DFT results

Zr2Te (space group Cmcm), +3% biaxial strain in the (010) plane by r²SCAN → lattice parameter a 3.849 angstrom, unit-cell parameter b 14.27 angstrom, lattice parameter c 5.076 angstrom, mass density 7.389 g cm⁻³, average distance from each atom to its closest neighbor 3.011 angstrom, shortest Zr–X distance (X in the first shell) 2.986 angstrom
cubic ScPb₂TaO₆, pressure: 6 GPa by B3PW91 → computed lowest direct bandgap 4.416 eV
C2H4N2Se2 (space group P21/c), at 2 GPa by rVV10 (remark: doubtful) → effective mass of electrons 1.40 m₀
TiRhCuSn (space group F4̄3m) by PBEsol+DMFT → largest long-lived d-shell local moment in the paramagnetic state 0.099 μ_B, largest instantaneous d-shell moment m_inst 1.615 μ_B, quasi-particle mass in units of the bare band mass 1.150